[Ru(C5H7O2)(OH)(H2O)3]⁰(aq), octahedral, singlet, ligand bound by 2 carbonyl O; ligand, in any protonation state: acetylacetonate by ωB97M-V/SMD//B3LYP-D4 with no outer waters → intrinsic atomic orbital charge on Ru 0.87 e, intrinsic atomic orbital charge on the acetylacetonate ligand -0.57 e, intrinsic atomic orbital charge on the hydroxide ligand -0.69 e, mean intrinsic atomic orbital charge per water ligand 0.13 e, intrinsic atomic orbital charge on the most positive H 0.429 e
[Ru(NO3)2(H2O)4]⁰(aq), octahedral, singlet, ligand bound by 2 O; ligand, in any protonation state: nitrate by ωB97M-V/SMD//B3LYP-D4 with no outer waters → intrinsic atomic orbital charge on Ru 0.91 e, mean intrinsic atomic orbital charge per NO3 ligand -0.74 e, mean intrinsic atomic orbital charge per water ligand 0.14 e, intrinsic atomic orbital charge on the most positive H 0.436 e